First-principles data

bare Mo(110), reaction [O]* + MoCl5 → Cl* + [O]MoCl4* at a full inhibitor layer of pivalic acid (bound by tBuCOOH → C5H9O* + O* + ½ H2; 2.6 per nm²), 1.54 nm² cell; optB88-vdW//r2SCAN+rVV10 (remark: not checked against measurements; other bonds change too); reaction energy with the products still adsorbed, referenced to the separated reactants: -1.37 eV; overall reaction energy, separated reactants to separated products: 0.07 eV
the reaction OH* → H* + O* on Rh(111) precovered with 6.0 CH3C per nm², 1.01 nm² cell; optB88-vdW//rev-vdW-DF2 (remark: not checked against measurements); reaction energy at infinite separation of the adsorbed species: -0.13 eV
COOH(ads) → CO(ads) + OH(ads) on Ni(111); RPBE//rev-vdW-DF2 (remark: not checked against measurements); reaction energy at infinite separation of the adsorbed species: -0.88 eV
dissociation of adsorbed CHCHCCH$_2$O into adsorbed CHCHCCHO and H on Ru(10-15); optB88-vdW//rev-vdW-DF2 (remark: not checked against measurements); reaction energy at infinite separation of the adsorbed species: -0.35 eV
a-HfO$_2$ with a surface OH coverage of 6.7 per nm², reaction Hf(NMe2)4 → HfC8H24N4(H)* (in which the surface's O-H bond parts, with what it took from the surface in brackets; Hf(NMe2)4 = tetrakis(dimethylamido)hafnium) at a full inhibitor layer of acetylacetone (enol) (bound by Hacac + OH* → C5H7O2* + H2O; 3.3 per nm²), less one molecule per cell,, 1.19 nm² surface unit cell; HSE06-D3(BJ)//r2SCAN+rVV10 (remark: not checked against measurements; one patch of a glass that a learned potential made); reaction energy with the products still adsorbed, referenced to the separated reactants: -0.78 eV
surface reaction NH(ads) → H(ads) + N(ads) on Ir(111); RPBE//rev-vdW-DF2 (remark: not checked against measurements); reaction energy at infinite separation of the adsorbed species: 0.23 eV
cyclo[C(CH$_3$)(SiH$_3$)CHCHCHCH](ad) → CH3C5H4(ad) + SiH$_3$(ad) on PtSi(011) (Si-terminated, axes b < a < c); RPBE//rev-vdW-DF2 (remark: not checked against measurements); reaction energy at infinite separation of the adsorbed species: -0.86 eV
dissociation of adsorbed O$_3$ into adsorbed O$_2$ and O on Pt(111); r2SCAN+rVV10//rev-vdW-DF2 (remark: not checked against measurements); reaction energy at infinite separation of the adsorbed species: -1.98 eV
a-SiO$_2$ with a surface OH coverage of 4.1 per nm², reaction O-H* + HfCl4 → O-HfCl3* + HCl at a full inhibitor layer of trimethoxy(propyl)silane (bound by Si(nPr)(OMe)3 + H* → SiC5H13O2* + CH4O; 2.8 per nm²), less one molecule per cell,, 1.45 nm² surface unit cell; optB88-vdW//r2SCAN+rVV10 (remark: not checked against measurements; one patch of a glass that a learned potential made; the separated products may be too high; the slab has a lower form); overall reaction energy, separated reactants to separated products: -0.93 eV
W native oxide, modeled as a-WO$_3$ with 4.1 OH/nm², reaction Ru(C6H6)(chd) → C12H13Ru* + H* (by C-H scission; Ru(C6H6)(chd) = (benzene)(1,3-cyclohexadiene)ruthenium), 1.46 nm² surface unit cell; r2SCAN+rVV10 (remark: not checked against measurements; one patch of a glass that a learned potential made); reaction energy with the products still adsorbed, referenced to the separated reactants: -0.07 eV
dissociation of adsorbed SiH$_4$ into adsorbed SiH$_3$ and H on Cu(111); r2SCAN+rVV10//rev-vdW-DF2 (remark: not checked against measurements); reaction energy at infinite separation of the adsorbed species: -0.52 eV
conversion of surface-bound WOCl$_4$ and SiH$_3$ into surface-bound WOCl$_3$ and SiH$_3$Cl on W(110); rev-vdW-DF2 (remark: this method puts whole depositions too far uphill); reaction energy at infinite separation of the adsorbed species: -0.41 eV
hydroxylated m-ZrO$_2$(-111) slab carrying 4.5 bridging OH per nm², reaction O-H* + HfCp2Me2 → O-Hf(C5H5)2Me* + CH4 (HfCp2Me2 = bis(cyclopentadienyl)dimethylhafnium), 1.33 nm² surface unit cell; optB88-vdW//r2SCAN+rVV10 (remark: not checked against measurements); reaction energy with the products still adsorbed, referenced to the separated reactants: -2.76 eV; overall reaction energy, separated reactants to separated products: -2.68 eV; desorption energy of the gaseous by-product: 0.08 eV
amorphous InGaZnO4 with 6.9 OH per nm², reaction O-H* + HfCl4 → O-HfCl3* + HCl at a full inhibitor layer of aniline (bound by aniline + OH* → C6H6N* + H2O; 4.3 per nm²), less one molecule per cell,, 1.16 nm² cell; HSE06-D3(BJ)//r2SCAN+rVV10 (remark: not checked against measurements; one patch of a glass that a learned potential made; the slab has a lower form); overall reaction energy, separated reactants to separated products: -0.44 eV
anatase TiO$_2$(001) ALD starting surface with 4.7 terminal hydroxyls (OH) per nm², reaction O-H* + InMe3 → O-InMe2* + CH4 (first ligand exchange), surface cell area 1.28 nm²; ωB97M-V//r2SCAN+rVV10 (remark: not checked against measurements; other bonds change too); reaction energy ΔE, separated reactants → separated products: -1.91 eV; E$_{rxn}$ with the gaseous product still adsorbed, relative to the separated reactants: -1.95 eV; desorption energy of the gaseous product: 0.04 eV